Calculations on the band of the Si-O stretch of O bonded to Hf and Si (mixed with the antisymmetric Hf-O stretch of O bonded to Hf and Si; Si-O stretch of OH bonded to Si; the lower in wavenumber of 2 such; one mode per cell) at the reacting site after the step O-H* + O-HfCl3* → (O)2HfCl2* + HCl (earlier: HfCl4 binds at O-H and loses Cl as HCl) on amorphous SiO2 with a surface OH density of 4.1 nm⁻² (cell covering 1.5 square nanometres) with r2SCAN+rVV10 (remark: not checked against measurements; one small patch, and a learned potential made the glass; the product may have lower forms) yield a per-cell infrared absorption intensity for light polarized normal to the surface of 2.0 km/mol.